* interstitial H in amorphous InGaZnO4 of low density (4.75 g/cm³), 168-atom sample no. 3: HSE06 (relaxed in HSE06) (remark: a learned potential made the glass; not checked against measurements; the RPA puts such levels lower in energy) +1/-1 charge-state transition level measured downward from the CBM (each charge at its preferred site, non-hydride configurations excluded at -1) -0.53 eV, energy of the conduction band minimum relative to the (+1/-1) transition level, between each charge state's most favourable site -0.36 eV
* substitutional N on the O site in amorphous In-Zn-O (In:Zn = 1:5), at an O site originally bonded to Zn at 1.96 Å, Zn at 1.99 Å, Zn at 2.01 Å, Zn at 2.09 Å: DD-PBE0 (remark: a learned potential made the glass; not checked against measurements, and a related check on crystals missed; a single hole may be bound too weakly; one site in one model) transition level ε(0/+1) measured down from the CBM 0.67 eV, transition level ε(-1/0) measured down from the CBM 1.02 eV, transition level ε(0/+1) measured from the VBM 2.16 eV, transition level ε(-1/0) measured from the VBM 1.81 eV
* a-InGaZnO (In:Ga:Zn = 2:1:1) with one O atom replaced by F, at an O site originally bonded to Ga at 1.83 Å, Ga at 1.88 Å, In at 2.12 Å: HISS (remark: a learned potential made the glass; not checked against measurements; one site in one model) transition level ε(-1/+1) measured down from the CBM -0.59 eV
* H on N's site in free-standing monolayer h-BN: rev-vdW-DF2 (remark: the conduction band edge is a weakly bound state; such values missed their lab check) transition level ε(+1/+2) measured down from the CBM 5.52 eV, transition level ε(0/+1) measured down from the CBM 4.84 eV, transition level ε(-1/0) measured down from the CBM -0.16 eV
* Cl on O's site in amorphous In-Ga-Zn oxide (In:Ga:Zn = 3:2:1), at an O site originally bonded to Ga at 1.97 Å, In at 2.12 Å, In at 2.19 Å, In at 2.22 Å: DD-PBE0 (remark: a learned potential made the glass; not checked against measurements; one site in one model) transition level ε(-1/+1) measured down from the CBM -0.79 eV
* H_i defect in amorphous In-Ga oxide, cation ratio In:Ga = 1:2, 180-atom sample no. 6: r2SCAN (remark: a learned potential made the glass; not checked against measurements; the RPA puts such levels lower in energy) +1/-1 charge-state transition level measured downward from the CBM (each charge at its preferred site, non-hydride configurations excluded at -1) -0.78 eV, energy of the conduction band minimum relative to the (+1/-1) transition level, between each charge state's most favourable site -0.57 eV
* O_i defect in amorphous Ga-Zn oxide, cation ratio Ga:Zn = 1:1, at a site where it rests at charge 0 as a peroxide ion, with O bonded to Ga at 1.91 Å, Zn at 2.00 Å, and O bonded to Ga at 1.89 Å, Zn at 2.32 Å: DD-PBE0 (remark: a learned potential made the glass; not checked against measurements, and a related check on crystals missed; a single hole may be bound too weakly; one site in one model; a lower form of another sort isn't counted) transition level ε(-1/0) measured down from the CBM 1.38 eV, transition level ε(-2/-1) measured down from the CBM 2.61 eV, transition level ε(-1/0) measured from the VBM 2.80 eV, transition level ε(-2/-1) measured from the VBM 1.58 eV
* oxygen interstitial in a-In$_2$O$_3$, at a site where it rests at charge 0 as a peroxide ion, with O bonded to In at 2.12 Å, In at 2.20 Å, and O bonded to In at 2.17 Å, In at 2.21 Å: HISS (remark: a learned potential made the glass; not checked against measurements, and a related check on crystals missed; one site in one model) transition level ε(-2/0) measured down from the CBM 0.63 eV, transition level ε(-2/0) measured from the VBM 2.37 eV
* oxygen vacancy (V_O) in amorphous indium gallium zinc oxide with In:Ga:Zn = 5:1:6, 162-atom sample no. 1: HISS (remark: a learned potential made the glass; not checked against measurements) energy of the conduction band minimum relative to the (+2/0) transition level, between each charge state's most favourable site -0.31 eV
* an O vacancy in amorphous In-Ga-Zn oxide (In:Ga:Zn = 1:3:6), 154-atom sample no. 4: r2SCAN (remark: a learned potential made the glass; not checked against measurements; the RPA puts such levels lower in energy; corrected for the glass's own relaxation) energy of the conduction band minimum relative to the (+2/0) transition level, between each charge state's most favourable site -0.15 eV
* O interstitial in amorphous In-Ga-Zn-O (In:Ga:Zn = 4:1:1), at a site where it rests at charge 0 as a peroxide ion, with O bonded to Ga at 1.94 Å, Zn at 2.11 Å, In at 2.47 Å, and O bonded to In at 2.25 Å, In at 2.29 Å: HSE06 (relaxed in HSE06) (remark: a learned potential made the glass; not checked against measurements, and a related check on crystals missed; the RPA puts such levels lower in energy; one site in one model) transition level ε(-2/0) measured down from the CBM 0.74 eV
* H_i defect in amorphous In-Zn oxide, cation ratio In:Zn = 1:1, 162-atom sample no. 3: HSE06 (remark: a learned potential made the glass; not checked against measurements; the RPA puts such levels lower in energy) +1/-1 charge-state transition level measured downward from the CBM (each charge at its preferred site, non-hydride configurations excluded at -1) -1.32 eV, energy of the conduction band minimum relative to the (+1/-1) transition level, between each charge state's most favourable site -1.09 eV
* a-InGaZnO (In:Ga:Zn = 5:1:3) with one O atom replaced by N, at an O site originally bonded to Zn at 1.99 Å, In at 2.05 Å, In at 2.09 Å: HISS (remark: a learned potential made the glass; not checked against measurements, and a related check on crystals missed; one site in one model) transition level ε(-1/+1) measured down from the CBM 0.95 eV, transition level ε(-1/+1) measured from the VBM 2.10 eV
* F on O's site in amorphous In-Ga-Zn oxide (In:Ga:Zn = 2:3:1), mean over sites: HSE06 (remark: a learned potential made the glass; not checked against measurements; some of its traps are shallow in r2SCAN, and may ionise in a larger cell) transition level ε(-1/+1) measured down from the CBM -0.64 eV
* substitutional Cl on the O site in amorphous In-Zn-O (In:Zn = 2:1), at an O site originally bonded to Zn at 1.87 Å, In at 2.04 Å, Zn at 2.05 Å: DD-PBE0 (remark: a learned potential made the glass; not checked against measurements; one site in one model) transition level ε(-1/+1) measured down from the CBM -0.35 eV
* O interstitial in amorphous In-Ga-Zn-O (In:Ga:Zn = 3:1:1), at a site where it rests at charge 0 as a peroxide ion, with O bonded to Zn at 2.01 Å, Zn at 2.01 Å, Zn at 2.09 Å, and O bonded to Zn at 1.95 Å, In at 2.42 Å, Zn at 2.46 Å: HISS (remark: a learned potential made the glass; not checked against measurements, and a related check on crystals missed; one site in one model) transition level ε(-2/0) measured down from the CBM 1.09 eV, transition level ε(-2/0) measured from the VBM 2.22 eV
* an O vacancy in amorphous In-Ga-Zn oxide (In:Ga:Zn = 1:4:1), mean over 4 sites with 2 Ga + 1 Zn around the O site: HSE06 (remark: a learned potential made the glass; not checked against measurements; the RPA puts such levels lower in energy; some of its traps are shallow in r2SCAN, and may ionise in a larger cell) transition level ε(0/+2) measured down from the CBM 0.32 eV, E$_{CBM}$ − ε(+2/0), with any energy-lowering hop made in each charge state 0.10 eV, +2/0 charge transition level below the conduction-band edge, without any site change between charge states 0.32 eV
* O_i defect in amorphous In-Zn oxide, cation ratio In:Zn = 1:2, at a site where it rests at charge 0 as a peroxide ion, with O bonded to Zn at 2.05 Å, Zn at 2.05 Å, Zn at 2.09 Å, and O bonded to Zn at 2.04 Å, In at 2.19 Å: DD-PBE0 (remark: a learned potential made the glass; not checked against measurements, and a related check on crystals missed; one site in one model) transition level ε(-2/0) measured down from the CBM 0.92 eV, transition level ε(-2/0) measured from the VBM 1.78 eV
* H interstitial in amorphous In-Ga-Zn-O (In:Ga:Zn = 4:2:3), mean over samples: DD-PBE0 (remark: a learned potential made the glass; not checked against measurements; some of its traps are shallow in r2SCAN, and may ionise in a larger cell) energy of the conduction band minimum relative to the (+1/-1) transition level, between each charge state's most favourable site -0.42 eV
* N on O's site in amorphous In-Ga oxide (In:Ga = 3:1), mean over sites: HISS (remark: a learned potential made the glass; not checked against measurements, and a related check on crystals missed) transition level ε(-1/+1) measured down from the CBM 0.88 eV, transition level ε(-1/+1) measured from the VBM 2.33 eV
* H interstitial in amorphous In-Ga-Zn-O (In:Ga:Zn = 1:2:1), mean over sites: HSE06 (remark: a learned potential made the glass; not checked against measurements; the RPA puts such levels lower in energy) charge transition level ε(+1/-1) below the CBM with the -1 state restricted to the hydride -0.66 eV
* N on O's site in amorphous In-Ga-Zn oxide (In:Ga:Zn = 1:3:2), at an O site originally bonded to Ga at 1.87 Å, In at 2.07 Å, In at 2.07 Å: r2SCAN (remark: a learned potential made the glass; not checked against measurements, and a related check on crystals missed; a single hole may be bound too weakly; one site in one model) transition level ε(-1/0) measured down from the CBM 0.40 eV, transition level ε(-1/0) measured from the VBM 1.24 eV
* hydrogen interstitial in a-Ga$_2$O$_3$, 180-atom sample no. 5: r2SCAN (remark: a learned potential made the glass; not checked against measurements; the RPA puts such levels lower in energy) +1/-1 charge-state transition level measured downward from the CBM (each charge at its preferred site, non-hydride configurations excluded at -1) -0.36 eV, energy of the conduction band minimum relative to the (+1/-1) transition level, between each charge state's most favourable site -0.06 eV
* interstitial O in amorphous Ga-Zn oxide (Ga:Zn = 5:1), at a site where it rests at charge 0 as a peroxide ion, with O bonded to Ga at 1.88 Å, Zn at 2.33 Å, and O bonded to Ga at 1.96 Å, Zn at 2.05 Å: DD-PBE0 (remark: a learned potential made the glass; not checked against measurements, and a related check on crystals missed; one site in one model) transition level ε(-2/0) measured down from the CBM 1.89 eV, transition level ε(-2/0) measured from the VBM 2.79 eV